| Formula | Method | Remark | Decadic logarithm of the fraction of reactive collisions in the infinite-pressure limit at 100 °C | Decadic logarithm of the fraction of reactive collisions in the infinite-pressure limit at 200 °C | Decadic logarithm of the fraction of reactive collisions in the infinite-pressure limit at 300 °C | Decadic logarithm of the fraction of reactive collisions in the infinite-pressure limit at 400 °C |
|---|---|---|---|---|---|---|
| the gas-phase protolysis SiH(N(CH3)2)(OH)2 + H2O → Si(N(CH3)2)(OH)3 + H2 | transition-state theory with Eckart tunneling on ωB97M-V//ωB97X-D3(BJ) | this method missed its lab check on rates | -22.2 | -18.7 | -16.4 | -14.7 |